Compound, Space group, Theory, Result
Gd2PbI2, No. 164, HSE06, "calculated smallest direct band-gap energy Eg,dir 0.79 eV"
HgLaRbSe3, No. 63, HSE06, "calculated smallest direct band-gap energy Eg,dir 2.24 eV; calculated band gap including spin-orbit coupling 2.10 eV; calculated direct gap Eg,dir with spin-orbit coupling included 2.10 eV"
PuSe2Br2, No. 2, HSE06, "calculated smallest direct band-gap energy Eg,dir 0.94 eV"
HgNa4P2, No. 166, HSE06, "calculated smallest direct band-gap energy Eg,dir 1.82 eV; calculated band gap including spin-orbit coupling 1.54 eV; calculated direct gap Eg,dir with spin-orbit coupling included 1.81 eV"